First-principles data

At the HSE06 level, the Zn-Li pair (Zn_Ga–Liᵢ) in β-Ga₂O₃ (space group C2/m) (charge +2, spin 1, on the Ga site with 4 O at a mean 1.84 Å, about Cs symmetry, nucleus: Ga with 6 O at 1.92 to 2.06 Å, 2.02 Å from the atom with the most spin, mean of 2 alike) (remark: the isotropic part lacks core polarization) shows a principal ⁶⁹Ga hyperfine value (smallest in size) of -28.6 MHz, a principal ⁶⁹Ga hyperfine value (middle in size) of -29.1 MHz and a principal ⁶⁹Ga hyperfine value (largest in size) of -29.4 MHz.
According to HSE06, the Mn-Sn pair (MnGa–SnGa) in wurtzite GaN (charge 0, spin 5/2, about C1 symmetry, nucleus: Ga with 4 N at 1.90 to 1.98 Å, 3.23 Å from the atom with the most spin, the higher in isotropic coupling's size of 2 such) (remark: the isotropic part lacks core polarization) has a principal ⁶⁹Ga hyperfine value (smallest in size) of 9.04 MHz, a principal ⁶⁹Ga hyperfine value (middle in size) of 9.80 MHz and a principal ⁶⁹Ga hyperfine value (largest in size) of 11.2 MHz.